cubic cadmium telluride, vacancy–sodium complex (Vac<sub>Cd</sub>–Na<sub>Cd</sub>), charge -1, atom: Cd with 3 Te at 2.76 to 2.78 Å, 5.1 Å from the defect / HSE06 ΔSCF on r2SCAN geometries (remark: such values missed their lab check, which had only other elements) / core-level Cd 3d binding-energy shift (relative to the perfect crystal): 0.39 eV